DFT results

| Formula | Case | Method | Remark | Smallest-magnitude principal value of the ¹¹¹Cd hyperfine tensor [MHz] | Principal component of the ¹¹¹Cd A tensor intermediate in absolute value [MHz] | Largest-magnitude principal value of the ¹¹¹Cd hyperfine tensor [MHz] |
|---|---|---|---|---|---|---|
| wurtzite GaN | defect pair of Ga-site Cd and Ga-site Fe (Cd<sub>Ga</sub>–Fe<sub>Ga</sub>), charge -1, spin 5/2, about Cs symmetry, nucleus: Cd with 4 N at 2.17 to 2.19 Å, part of the defect, 3.19 Å from the atom with the most spin | HSE06 hybrid DFT | the isotropic part lacks core polarization | -0.96 | -2.42 | -6.70 |